PET-OMAD-S (machine-learned potential) run on Al₂PN (R3m) finished: single-crystal elastic constant C44 = 42.10 GPa, Poisson's ratio from the Hill-averaged bulk and shear moduli = 0.317, empirical-model Hv = 7.243 GPa, longitudinal sound speed in the polycrystalline material = 8.069 km/s, transverse sound velocity v_t of the polycrystalline aggregate = 4.177 km/s, elastic Debye temperature θ_D = 565.2 K
PET-OMAD-S (machine-learned potential) run on O3-NaCoO2 (R-3m) finished: single-crystal elastic constant C44 = 74.06 GPa, Poisson's ratio from the Hill-averaged bulk and shear moduli = 0.265, longitudinal sound speed in the polycrystalline material = 7.220 km/s, transverse sound velocity v_t of the polycrystalline aggregate = 4.085 km/s, elastic Debye temperature θ_D = 643.2 K
PET-OMAD-S (machine-learned potential) run on tantalum niobium nitride (Ta₂NbN₃) (P-6m2) finished: single-crystal elastic constant C44 = 184.6 GPa, Poisson's ratio from the Hill-averaged bulk and shear moduli = 0.238, longitudinal sound speed in the polycrystalline material = 6.646 km/s, transverse sound velocity v_t of the polycrystalline aggregate = 3.896 km/s, elastic Debye temperature θ_D = 584.5 K
PET-OMAD-S (machine-learned potential) run on potassium tin antimonide (KSnSb) (P6₃mc) finished: single-crystal elastic constant C44 = 13.84 GPa, Poisson's ratio from the Hill-averaged bulk and shear moduli = 0.259, longitudinal sound speed in the polycrystalline material = 2.990 km/s, transverse sound velocity v_t of the polycrystalline aggregate = 1.705 km/s, elastic Debye temperature θ_D = 171.5 K